Calculated properties

La3Au3Sb2AsH3 (R3) was studied in TASK, where its mean electron mass equals 0.53 m_e.
B7NP6 (I-4m2, No. 119) (-1.5% (001) biaxial strain) was studied in DFT (r2SCAN), where its mean electron mass equals 0.33 m_e.
Within DFT (PBEsol), LiRhSe2 (P-3m1) (at 4 GPa) (remark: doubtful: the gap is so narrow that the bands may be inverted) is found to have a mean electron mass of 0.55 m_e.
Within rev-vdW-DF2, AsSe2 (C2) (remark: doubtful: it relaxed to a cell whose proportions differ from the given one's by over 8%) is found to have a mean electron mass of 0.19 m_e.
C6H6IN (P21/m) was studied in r2SCAN+D3(BJ) (remark: doubtful), where its mean electron mass equals 4.81 m_e.
Within DFT (PBEsol), CaIn2SiO6 (Cc, No. 9) is found to have a mean electron mass of 0.34 m_e.
C16H4Cl4N4 (P-1, No. 2) was studied in rVV10, where its mean electron mass equals 4.02 m_e.
RbHg2ScTe4 (I222) was studied in hybrid DFT (HSE06), where its mean electron mass equals 0.52 m_e.
Within DFT (r2SCAN), LaScO3 (P3m1, No. 156) is found to have a mean electron mass of 1.03 m_e.
ZrPtO4 (I4_1md, No. 109) was studied in DFT (PBEsol), where its mean electron mass equals 1.13 m_e.
B6As5Sb (Pm, No. 6) (biaxially strained by -3% in the (100) plane, cell otherwise fixed) was studied in DFT (PBEsol), where its mean electron mass equals 0.31 m_e.
Measurements on unstrained InS (orthorhombic, Pnnm) find an electron mass of 0.4 m_e. InS (Pnnm, No. 58) (-3% strain applied along the [100] axis) was studied in TASK, where its mean electron mass equals 0.44 m_e.
CsKCuBrCl6 (P4_2/mmc, No. 131) was studied in DFT (r2SCAN), where its mean electron mass equals 0.35 m_e.
KCO2H (Cmcm, No. 63) (+1% (100) biaxial strain) was studied in AM05, where its mean electron mass equals 2.09 m_e.
Within TM, CaS2 (C2/c, No. 15) (remark: doubtful) is found to have a mean electron mass of 0.35 m_e.
C16H11ClO (P1, No. 1) (+1% (001) biaxial strain) was studied in HSE06+D3(BJ) (remark: doubtful), where its mean electron mass equals 5.42 m_e.
Within DFT (PBEsol), GaVO4 (Pnc2) (on the lattice of GaNbO4) (remark: doubtful) is found to have a mean electron mass of 1.71 m_e.
Within r2SCAN+rVV10, Cd2Mg6S5Te3 (P3m1) (-0.5% biaxial strain in the (0001) plane) is found to have a mean electron mass of 0.28 m_e.
Within DFT (PBEsol), Al8C2S7O (Cm, No. 8) (+1.5% (010) biaxial strain) is found to have a mean electron mass of 0.32 m_e.
C4H8Cl2N8Zn (P2_1/c, No. 14) was studied in HSE06+D3(BJ) (remark: doubtful), where its mean electron mass equals 2.57 m_e.
ordered RbTe0.5Se0.5S2 (P1, No. 1) (+1.2% strain applied along the [001] axis) was studied in DFT (r2SCAN), where its mean electron mass equals 0.80 m_e.
Al4N3P (Cm, No. 8) was studied in DFT (r2SCAN), where its mean electron mass equals 0.29 m_e.
Al2B4As3PSb2 (Cm, No. 8) (+3% strain applied along the [010] axis) was studied in DFT (r2SCAN), where its mean electron mass equals 0.16 m_e.
Within DFT (PBEsol), Cs2LiYI6 (Fm-3m, No. 225) (+2% strain applied along the [110] axis) is found to have a mean electron mass of 0.84 m_e.